[r2SCAN+U] Ni₂CrO₂(BO₃) (space group Pbam, no. 55): effective mass of electrons = 5.20 m_0
[DFT (r2SCAN)] Ta6NbW2 (space group C2/m): n(Ta 5d) per atom summed over filled states = 4.0, band center ε_5d − E_F of occupied Ta states = -1.91 eV, n(Nb 4d) per atom summed over filled states = 4.3, band center ε_4d − E_F of occupied Nb states = -1.93 eV, n(W 5d) per atom summed over filled states = 5.0, band center ε_5d − E_F of occupied W states = -2.00 eV
[DFT (r2SCAN)] ScMnAsO (space group P4/nmm, no. 129): conduction-band density-of-states effective mass = 4.3 m_0, effective density of states at the conduction band edge at room temperature = 2.2e+20 per cm³, energy of the next same-spin conduction band above the lowest conduction band = 0.00 eV, m_h* = 0.73 m_0, m_h* (DOS) = 3.6 m_0, VB effective density of states at room temperature = 1.7e+20 per cm³
[DFT (r2SCAN)] GdRuGa3 (space group Pm-3m): small-sphere absorption in water over the 400–700 nm range = 14 μm²/μm³, small-sphere absorption in water over the 700–1350 nm range = 4.5 μm²/μm³
[DFT (r2SCAN)] AgCu2GeS4 (space group I-42m): unscreened free-carrier plasma energy ħω_p = 2.49 eV, smallest principal Drude plasma energy ħω_p = 2.33 eV, energy of the lowest-lying plasmon = 1.32 eV, transparency window width above the plasmon energy = 0.00 eV, solar absorptance of an opaque sample = 72 %, light transmittance τ_v of a 10 nm layer = 80 %
[DFT (r2SCAN)] RuRhAl₂ (space group P4/mmm, no. 123): heat of formation = -1.0 eV atom⁻¹
[r2SCAN+rVV10] CdCl₂ (space group P-3m1, no. 164): effective mass of conduction electrons within the a–b plane = 0.36 m_0, effective mass of electrons along the crystallographic c axis = 0.44 m_0
[DFT (r2SCAN)] Tm₄RhIn (space group F-43m, no. 216): L* = 75, redness (a*) = 2, CIE 1976 b* coordinate = -7, C* (CIELAB color) = 8
[r2SCAN+rVV10] SiSb (space group C2/m, no. 12): a-axis hole effective mass = 0.24 m_0, effective mass of holes in the b direction = 0.40 m_0, effective mass of holes along c* = 4.5 m_0
[r2SCAN+U] AgFeO₄ (space group P-1, no. 2): avg. Bader vol. (Ag) = 14.8 Å³, avg. Bader vol. (Fe) = 7.4 Å³, avg. Bader vol. (O) = 12.2 Å³
[r2SCAN+rVV10] TlHoSiS₄ (space group P2₁/m, no. 11): S 3p-band center vs. VBM (occupied states) = -2.12 eV
[r2SCAN+U+rVV10] In₃TiBr₆ (space group P2₁/c, no. 14): absolute difference between majority- and minority-spin VBM energies = 0.37 eV, onset of opposite-spin states above the bottom of the conduction band = 0.59 eV
[DFT (r2SCAN)] Li₆Mg₃Zn (space group P2₁/m, no. 11): reflectivity for light of wavelength 450 nm = 79 %, reflectivity for light of wavelength 550 nm = 77 %, reflectivity for light of wavelength 633 nm = 70 %, reflectivity for light of wavelength 650 nm = 70 %
[r2SCAN+U] hexagonal FeScO₃: in-plane (ab) hole effective mass = 4.8 m_0, c-axis hole mass m_h,c = 1.8 m_0
[DFT (r2SCAN)] sillenite Bi₁₂O₁₆(PO₄): nearest-neighbour bond length d(P–O) = 1.55 Å, nearest-neighbour bond length d(Bi–O) = 2.11 Å
[DFT (r2SCAN)] CuInZrSe₃ (space group Cmcm, no. 63): B/G = 1.82, longitudinal wave speed c_L = 3.32 km/s, transverse elastic wave velocity v_t = 1.87 km/s, Debye velocity = 2.08 km/s, Debye temperature T_D = 216 K, minimum lattice thermal conductivity = 0.48 W/m-K